Calculated properties

Sr4PbS5 (I4/m) by HSE06 → cell parameter a 9.535 Å, unit cell dimension c 6.021 Å, mass density 4.356 g/cc, average distance from each atom to its closest neighbor 3.003 Å